At the DFT-PBEsol level, Sn on the Si site in MoSi$_2$ (#139) (remark: not checked against measurements) shows a formation energy relative to that of Sn's most stable site (extreme Mo-rich limit, where a native defect costs no energy) of 0.00 eV, a formation energy relative to that of Sn's most stable site (extreme Si-rich limit, where a native defect costs no energy) of 0.99 eV and a formation energy relative to that of Sn's most stable site (chemical potentials midway between their two extremes) of 0.00 eV.
At the DFT-PBEsol level, Sn on Ru's site in RuAl (Pm-3m) (remark: not checked against measurements; may not be converged with the cell's size) shows a formation energy relative to that of Sn's most stable site (extreme Ru-rich limit, where a native defect costs no energy) of 2.05 eV, a formation energy relative to that of Sn's most stable site (extreme Al-rich limit, where a native defect costs no energy) of 0.00 eV and a formation energy relative to that of Sn's most stable site (chemical potentials midway between their two extremes) of 0.92 eV.
According to RPBE, Sn on Si's site in CoSi (P213) (remark: not checked against measurements) has a formation energy relative to that of Sn's most stable site (extreme Co-rich limit, where a native defect costs no energy) of 0.00 eV, a formation energy relative to that of Sn's most stable site (extreme Si-rich limit, where a native defect costs no energy) of 0.00 eV and a formation energy relative to that of Sn's most stable site (chemical potentials midway between their two extremes) of 0.00 eV.